Simulation summary

Formula & Space group & Method & Result \\
\hline
CdMnO$_3$ & R-3 & r2SCAN+U shifted to the HSE06 gap & energy at which direct absorption first reaches 1 per micrometre 3.16 eV; calculated onset energy in excess of the band gap E$_g$ 0.10 eV; energy at which direct absorption first reaches 10 per micrometre 3.30 eV; direct absorption coefficient at 589 nm 0.00 per μm; ideal PCE at 0.5 μm absorber thickness (direct transitions only) 2.9 % \\
CsMgPdF5 & Imma & r²SCAN & magnitude of e²qQ/h at the Mg site 3.24 MHz; maximum magnesium nuclear quadrupole resonance (NQR) frequency 0.939 MHz \\
Ti$_4$Pt$_2$Ga$_5$ & P2/m & r²SCAN & cell volume per atom 15.8 Å^3/atom \\
CeAuSb & P6$_3$/mmc & r2SCAN+rVV10 & Au–Sb nearest-neighbor distance 2.81 angstrom; Ce–Au nearest-neighbor distance 3.06 angstrom; Ce–Sb nearest-neighbor distance 3.26 angstrom \\
BeSO4·4H2O & I-4c2 & HSE06 & calculated bandgap 7.41 eV \\
Zr$_3$Ta$_2$C$_5$ & R-3m & r²SCAN & λ at the reflectance dip 630 nm; R$_{min}$ at the reflectivity dip 27 % \\
ordered Mg$_{0.5}$Cd$_{0.5}$Br$_2$ & R-3m & HSE06 & calculated bandgap 4.51 eV \\
C8H12O2 & P21 & r2SCAN+rVV10 & effective mass of electrons along the crystallographic b axis 20 mₑ; m$_e$* at 9° from [101] 22 mₑ; m$_e$* at 10° from [10−1] 23 mₑ \\